Simulation summary

aluminum nitride, B_Al–Li_Al, q = -1, point group C1 / r2SCAN meta-GGA (remark: further local modes may be missing) / mean distance from B to 2 N neighbours (for the defect's B): 1.627 Å / mean distance from Li to 3 N neighbours (for the defect's Li): 1.958 Å / net spin moment: 1 μB